Mg2SiTeSe3 (space group Cm, #8) / HSEsol+SOC (remark: doubtful: it includes the strain energy of another functional's geometry) / excess enthalpy over a mechanical mixture of I-42m Mg2SiSe4 and I-42m Mg2SiTe4 7.592 meV per atom